{"compound": "CTe2", "space_group": "Pa-3", "method": "HSE06+D3", "lowest optical phonon at the zone centre (negative if imaginary) [cm⁻¹]": 12.43}
{"compound": "SiGe", "space_group": "P63mc", "system": "+1% biaxial strain in the (10-10) plane", "method": "PET-MAD-S 1.6 (machine-learned potential)", "volume [Å³/atom]": 21.7}
{"compound": "CsRbCa2P2", "space_group": "P4mm", "method": "PET-OMat-S (machine-learned potential)", "remark": "without LO-TO splitting", "highest zone-center phonon frequency [cm-1]": 234}
{"compound": "Rb2NaAsF6", "space_group": "Fm-3m", "method": "r2SCAN", "calculated smallest direct gap [eV]": 5.107}
{"compound": "Ti3Fe", "space_group": "Immm", "method": "WC", "calculated band gap [eV]": 0.00}
{"compound": "B5N4As", "space_group": "I-4", "system": "using the B5N4P cell parameters", "method": "r2SCAN", "calculated smallest direct gap [eV]": 3.905}
{"compound": "SrGeAs2O8", "space_group": "C2/m", "method": "r2SCAN", "formation energy [eV/atom]": -1.88}
{"compound": "Al8PAs6Sb", "space_group": "R3m", "method": "PBEsol", "mean electron effective mass [m_e]": 0.33}
{"compound": "GaAl4N2P3", "space_group": "I-4m2", "system": "+0.8% isotropic strain within the (001) plane", "method": "PET-OMat-S (machine-learned potential)", "lowest optical phonon at the zone centre (negative if imaginary) [cm⁻¹]": 92.01}
{"compound": "AlB2-type TaB2", "system": "+2.4% isotropic strain within the (10-10) plane", "method": "vdW-DF-cx", "remark": "doubtful; without LO-TO splitting", "highest zone-center phonon frequency [cm-1]": 806}
{"compound": "InGaS3", "space_group": "P2_1/m", "method": "rVV10", "remark": "doubtful", "mean electron effective mass [m_e]": 0.19}
{"compound": "FrScTe2", "space_group": "P63/mmc", "method": "HSE06", "lowest optical phonon at the zone centre (negative if imaginary) [cm⁻¹]": 29.67}
{"compound": "Ga3PAsSb", "space_group": "Cm", "method": "PET-OMAD-S (machine-learned potential)", "elastic Debye temperature [K]": 311.6}
{"compound": "ScInO2ClBr", "space_group": "Pmm2", "method": "r2SCAN+D3(BJ)", "mean distance from In to its 4 nearest neighbours [Å]": 2.180}
{"compound": "ZrCuSn", "space_group": "P6_3mc", "method": "MS2", "remark": "doubtful: it includes the strain energy of another functional's geometry", "formation energy [eV/atom]": -0.51}
{"compound": "NbS", "space_group": "P-6m2", "method": "r2SCAN+rVV10", "density of states within about 0.2 eV of the Fermi level [states/eV per atom]": 0.597, "mean Fermi velocity [10⁵ m/s]": 5.793}